[vdW-DF2] Pd8Te, (110) film, approx. thickness 12 Å, Pt instead of the outermost Pd: calculated VBM–CBM gap = 0.0 eV